With SevenNet-l3i5 (machine-learned potential), we obtain for MgZn3S4 in Pm-3m, cubic an E_form of -0.73 eV/atom.

Calculations on Li3Hf2Ir3B in R3m with PET-OMat-S (machine-learned potential) yield an E_form of -0.46 eV/atom.

Calculations on Na2Cd3Te4 in P-43m, cubic with PBE+D3(BJ) yield an E_form of -0.44 eV/atom.

With DFT-LDA, we obtain for Ga3AlAs3Sb in Amm2, orthorhombic (remark: doubtful: it includes the strain energy of another functional's geometry) an E_form of -0.28 eV/atom.

With PET-MAD-S 1.6 (machine-learned potential), we obtain for KLi2BN2 in I4/mmm an E_form of -0.90 eV/atom.

With DFT-LDA, we obtain for NaAlS2 in I41/amd, tetragonal an E_form of -1.20 eV/atom.

With DFT (PBEsol), we obtain for CuTiSn in P63mc, hexagonal (remark: doubtful: it includes the strain energy of another functional's geometry) an E_form of -0.28 eV/atom.

Calculations on PbSnSSe in R3m with DFT (PBEsol) yield an E_form of -0.29 eV/atom.

Calculations on Pb2SnS2Te in Immm, orthorhombic with DFT (PBE) yield an E_form of -0.42 eV/atom.

With DFT (PBEsol), we obtain for Li2SnWS6 in R3, rhombohedral an E_form of -0.67 eV/atom.

With LAK, we obtain for Co2Ni2SiGe3 in Pm, monoclinic (remark: doubtful: it includes the strain energy of another functional's geometry) an E_form of -0.06 eV/atom.

With DFT (PBEsol), we obtain for AgCu4PdSn2 in R3m, rhombohedral an E_form of -0.04 eV/atom.

With DFT (PBE), we obtain for BaPbF2I2 in R-3m, rhombohedral an E_form of -1.92 eV/atom.

With DFT (PBEsol), we obtain for SnZnTe2 in P4/mmm (remark: doubtful: it includes the strain energy of another functional's geometry) an E_form of 0.09 eV/atom.

With DFT (PBE), we obtain for Sr2PbSnO6 in I4/m an E_form of -1.95 eV/atom.

With DFT (PBE), we obtain for LaCr9Ge4 in I4/mcm, tetragonal an E_form of -0.06 eV/atom.